Simulation summary

Calculations on Cu substituting for Rh in La2RhZn3 (Pmm2, No. 25) (1 out of 4) with PBEsol yield a density of states within about 0.4 eV of the Fermi level of 0.750 states/eV per atom.

With r²SCAN, we obtain for HfCoNiGa (110) (F-43m, No. 216) (8.5 Å thick layer) a mean distance to the nearest neighbour of 2.541 Å, a distance between the film's outermost nuclei of 6.556 Å and a shortest distance between two atoms of 2.493 Å.

Calculations on Cs3RbMg4P4 (I4mm, No. 107) with TPSS (remark: doubtful) yield a hole mass (harmonic mean over directions) of 0.834 m_e.

Calculations on Zr3IrGa5 (10-10) (P-62m, No. 189) (17.2 Å thick layer) with PET-OMat-S (machine-learned potential) yield a surface energy of 1.4 J/m².

Calculations on a neutral vacant Zn site in Ba2Zn2AsSbF2 (P4mm, No. 99) (32 atoms per supercell, pure elements as reference) with r²SCAN (remark: doubtful) yield a formation energy of 1.3 eV.

Calculations on Co8In (001) (I4/mmm, No. 139) (3.6 Å thick layer) with PBEsol+DMFT yield a largest lasting moment of a d shell in the paramagnet of 1.241 μB, a largest instantaneous moment of a d shell of 1.747 μB and a mass enhancement of the quasiparticles of 3.731.

With PBEsol, we obtain for the (110) surface of Mg4La5Al (P4/mmm) (5.5 Å film) a work function of 3.0 eV.

Calculations on CrRh (Cmmm, No. 65) with r²SCAN yield a density of states within about 0.2 eV of the Fermi level of 0.977 states/eV per atom and a mean Fermi velocity of 2.872 10⁵ m/s.

With LDA, we obtain for a neutral Te-on-Ti antisite in ZrTiSe3Te (P3m1) (54-atom cell, from the pure elements) (remark: doubtful: it includes the strain energy of another functional's geometry) a formation energy of 3.2 eV.

With r²SCAN, we obtain for N substituting for C in V3Al2C (P4132) (1 in 4) a density of states within about 0.4 eV of the Fermi level of 0.497 states/eV per atom.

Calculations on PdCu3 (0001) (P63/mmc, No. 194) (8.4 Å thick layer) with BEEF-vdW (remark: doubtful: it includes the strain energy of another functional's geometry) yield a surface energy of 1.3 J/m².

With r²SCAN, we obtain for ordered GaP0.2Sb0.8 (100) (Imm2, No. 44) (6.3 Å thick layer) a mean distance to the nearest neighbour of 2.531 Å, a distance between the film's outermost nuclei of 4.930 Å and a shortest distance between two atoms of 2.327 Å.

Calculations on SrIrRh2Ga4 (R-3m) with PET-MAD-S 1.6 (machine-learned potential) yield a bulk modulus of 101 GPa.

Calculations on a neutral vacant Zr site in Zr2TiGeO8 (C2/m, No. 12) (36-atom host supercell) with TASK yield a net spin moment of the cell of 4 μB and a largest spin moment on one atom of 0.626 μB.

Calculations on Mo substituting for Mg (4-fold site) in Mg3BN3 (P63/mmc) (1 in 24) with GW (G₀W₀@r²SCAN) yield a calculated widest gap near the Fermi level of 1.996 eV and a calculated gap between filled and empty levels of 1.996 eV.

Calculations on Te substituting for P in Ba5SbP2 (Fmmm, No. 69) (1 out of 8) with rev-vdW-DF2 yield a density of states within about 0.4 eV of the Fermi level of 0.615 states/eV per atom.